Calculations on WTiO4 (space group No. 119) ((001) biaxial strain, ε = -1%) with PBE yield a lattice parameter a of 3.891 Å, a unit-cell parameter c of 8.742 Å, a density of 7.420 g/cm3, a mean NN distance of 1.948 Å, a shortest W nearest-neighbour distance of 1.946 Å and a longest center-to-vertex distance in the W coordination polyhedron of 2.064 Å. Calculations on Hg2Cd2SeSTe2 (space group No. 25) with PW91 yield an atomic volume of 33 Å³/atom. With GW (G₀W₀@PBE), we obtain for boron phosphide (BP) (space group No. 216) (at the lattice parameters of BAs) a calculated band gap of 2.2 eV. Experiment gives unstrained BP (F-43m) a band gap of 2.0 eV (298 K). Calculations on BaCaTi2O6 (space group No. 225) ((001) biaxial strain, ε = -2.4%) with PBEsol yield an atomic volume of 12 Å³/atom. Calculations on In2Cu (space group No. 225) with PET-OMat-S (machine-learned potential) yield a ΔE_f of 0.0 eV/atom. Calculations on a freestanding sheet of ScInSe2Te with HSE06 yield a calculated smallest direct gap of 2.069 eV. With r2SCAN, we obtain for Al2NAs (space group No. 8) (at the lattice parameters of Ga2NAs) (remark: doubtful: the result may have an error that comes from the set-up or the analysis) an Al-site bond distance averaged over the first neighbor shell of 2.150 Å. Calculations on hafnium titanate (HfTiO4) (space group No. 31) (external pressure of 5 GPa) with r2SCAN (remark: doubtful) yield a m_e* of 1.57 m0. With PBE, we obtain for KCuH3 (space group No. 221) a lowest optical phonon frequency at Γ (imaginary shown as negative) of 181.2 cm⁻¹. Calculations on BaGeO3 (space group P212121) with WC yield a ΔE_f of -2.4 eV/atom. Calculations on L12 Ni3Mn with r2SCAN yield a D(E) averaged from about 0.2 eV below to about 0.2 eV above E_F of 0.480 states/eV per atom, a mean Fermi velocity ⟨v_F⟩ of 4.208 10⁵ m/s, a spin polarisation of the electronic states near the Fermi level of -34.04 %, a polycrystalline shear modulus in the Voigt-Reuss-Hill approximation of 95.91 GPa, an isotropic Young's modulus in the Voigt–Reuss–Hill (VRH) scheme of 245.6 GPa and a second-order elastic constant C11 of 257.8 GPa. With PBEsol, we obtain for α-gallium oxide (space group No. 167) a calculated smallest direct gap of 2.926 eV. Experimentally, it has a smallest direct gap of 5.3 eV (α (corundum)). Calculations on MnFeNi (space group No. 156) (-2.25% uniaxial deformation along [0001], cell otherwise fixed) with PBE yield a calculated band gap of 0.0 eV. Calculations on HfTi3O8 (space group C2/m) (+1% biaxial strain in the (100) plane) with GFN1-xTB (tight binding) yield an atomic volume of 10 Å³/atom. With rev-vdW-DF2, we obtain for rock-salt InN (space group Fm-3m) (remark: doubtful) a D(E) averaged from about 0.2 eV below to about 0.2 eV above E_F of 0.025 states/eV per atom. Calculations on Ca3Pb (space group No. 221) (-1.6% strain applied along the [001] axis) with PBE (remark: doubtful) yield a D(E) averaged from about 0.2 eV below to about 0.2 eV above E_F of 0.292 states/eV per atom.